DFT results

formula, symmetry, theory, result
Al5Ag3, "Pmmm, No. 47", EAM (force field), mean atomic volume 16.7 A^3/atom
B2Al3NP4, R3m, PBEsol, calculated band gap 0.00 eV